First-principles data

We ran r²SCAN on K2CeO3 (C2/m) and found that its field gradient Vzz (Ce) is 10.7 ×10²¹ V/m² and its field gradient's asymmetry (Ce) is 0.12.

When Pa8ZrS17 (C2/m) is calculated with HSE06, the calculated band gap is 0.00 eV.

We ran r2SCAN+U on CaFe3Si4O12 (C2) and found that its mean Bader charge (Ca) is 1.63 e, its mean Bader charge (Fe) is 1.51 e, its mean Bader charge (Si) is 3.32 e and its mean Bader charge (O) is -1.62 e.

When TiV5Cr6 (Immm) is calculated with r²SCAN, the field gradient Vzz (Ti) is -0.39 ×10²¹ V/m², the field gradient's asymmetry (Ti) is 0.25, the quadrupole coupling size (Ti) is 2.31 MHz and the highest NQR line (Ti) is 0.493 MHz.

When Y6SiTe3S2 (C2/m) is calculated with r2SCAN+rVV10, the states at the Fermi level is 0.37 per eV per atom.

We ran r2SCAN+rVV10 on RbLiPbI4 (P2_1/m) and found that its volume is 39.2 Å³/atom.

When IrSbAs (P2_1/c) is calculated with r²SCAN, the formation energy is -0.52 eV/atom.

We ran r²SCAN on BaInIrO6 (P312) and found that its mean Bader basin volume (Ba) is 26.2 Å³, its mean Bader basin volume (In) is 12.2 Å³, its mean Bader basin volume (Ir) is 10.2 Å³ and its mean Bader basin volume (O) is 15.8 Å³.

We ran r2SCAN shifted to the HSE06 gap on V2Te2O9 (P2_1/c) and found that its refractive index at long wavelengths is 2.24, its electronic permittivity is 5.03, its refractive index at 589 nm is 2.35, its birefringence at long wavelengths is 0.144, its birefringence at 589 nm is 0.164 and its Abbe number is 15.

We ran r²SCAN on LaGa (Pm-3m) and found that its permittivity at 633 nm (ε1) is -2.2 and its permittivity at 633 nm (ε2) is 23.

We ran r²SCAN on BaNi5Ge3 (Cmcm) and found that its unscreened plasma energy of free electrons is 2.71 eV, its least unscreened plasma energy over polarisations is 2.43 eV, its lowest plasmon is 13.12 eV, its plasmonic quality −ε1/ε2 at 633 nm is 0.36, its sunlight absorbed by an opaque piece is 41 % and its daylight through a 10 nm film is 30 %.

When Ni12Pd2Ge7 (P-6) is calculated with r²SCAN, the electrons per atom (filled shells, Ge 4p) is 3.0 and the band centre from the Fermi level (filled shells, Ge 4p) is -4.53 eV.

When KEu(SO4)2 (P-1) is calculated with r²SCAN, the volume is 13.7 Å³/atom.

When Ti3NbC2 (R-3m) is calculated with r²SCAN, the interband ε2 (3 eV) is 11 and the interband ε2 (5 eV) is 10.

We ran r2SCAN+rVV10 on TiTaSe4 (P2/m) and found that its interband ε2 (3 eV) is 4.0 and its interband ε2 (5 eV) is 8.7.

We ran r²SCAN on CaZrAs2 (R-3m) and found that its interband ε2 (0.5 eV) is 1.4, its interband ε2 (0.75 eV) is 0.46, its interband ε2 (1 eV) is 10, its interband ε2 (1.25 eV) is 23, its interband ε2 (1.5 eV) is 20 and its interband ε2 (2 eV) is 14.

When PrTm3S6 (P2_1/m) is calculated with HSE06 (remark: 4f levels left out), the calculated band gap is 1.77 eV.

When BaSrYWO6 (P-1) is calculated with r2SCAN+U shifted to the HSE06 gap, the calculated onset above band gap is 0.38 eV, the onset of direct absorption at 10 per μm is 1.69 eV, the direct absorption at 589 nm is 6.4 per μm and the efficiency of an ideal solar cell 0.5 μm thick by direct absorption is 17.4 %.

We ran r²SCAN on SrAuAl (P-6m2) and found that its mean Bader charge (Sr) is 1.40 e, its mean Bader charge (Au) is -2.23 e and its mean Bader charge (Al) is 0.83 e.

We ran r2SCAN shifted to the HSE06 gap on SrHfGeO5 (C2/c) and found that its refractive index at long wavelengths is 1.82, its electronic permittivity is 3.32, its refractive index at 589 nm is 1.85, its birefringence at long wavelengths is 0.059, its birefringence at 589 nm is 0.064 and its Abbe number is 49.

When NiRh3Ge4 (Pm) is calculated with r²SCAN, the resistivity times mean free path along worst axis is 72.3 ×10⁻¹⁶ Ω m².

When Rb3Sr2TaO6 (C2/m) is calculated with r2SCAN shifted to the HSE06 gap, the onset of direct absorption at 1 per μm is 5.06 eV, the calculated onset above band gap is 0.21 eV, the onset of direct absorption at 10 per μm is 5.28 eV, the direct absorption at 589 nm is 0.00 per μm and the efficiency of an ideal solar cell 0.5 μm thick by direct absorption is 0.0 %.

When InTa3S6 (P6_3/mcm) is calculated with r²SCAN, the states at the Fermi level is 0.42 per eV per atom.

When Pd5Ga (Cmmm) is calculated with r²SCAN, the mean Bader basin volume (Pd) is 15.3 Å³ and the mean Bader basin volume (Ga) is 11.7 Å³.